tetragonal Ho2Pd2In (space group P4/mbm, No. 127)
functional: r²SCAN
states at the Fermi level: 0.49 per eV per atom

orthorhombic BaCu2Si2 (space group Cmcm, No. 63)
functional: r²SCAN
states at the Fermi level: 0.40 per eV per atom

hexagonal MgNi3Ga2 (space group P6/mmm, No. 191)
functional: r²SCAN
volume: 14.3 Å³ per atom

tetragonal La2InO2 (space group I4/mmm, No. 139)
functional: r²SCAN
quadrupole coupling size (In): 8.46 MHz
highest NQR line (In): 1.40 MHz
field gradient Vzz (O): 0.48 ×10²¹ V/m²
field gradient's asymmetry (O): 0.19
quadrupole coupling size (O): 0.299 MHz
highest NQR line (O): 0.089 MHz

hexagonal ZnMn4N3 (space group P63/mmc, No. 194)
functional: r²SCAN
volume: 10.6 Å³ per atom

orthorhombic RbAg2AsSe4 (space group I222, No. 23)
functional: HSE
computed band gap: 0.73 eV

monoclinic Fr3NbF7 (space group Cm, No. 8)
functional: r²SCAN
hole mass (along b): 36 m_e

La5NiIn2 (space group Pbam)
functional: r²SCAN
plasma frequency: 1.89 eV
rms Fermi velocity: 2.02 ×10⁵ m/s
resistivity times mean free path: 30.0 ×10⁻¹⁶ Ω m²
lowest plasma frequency: 1.75 eV
highest plasma frequency: 1.98 eV
resistivity times mean free path along best axis: 26.9 ×10⁻¹⁶ Ω m²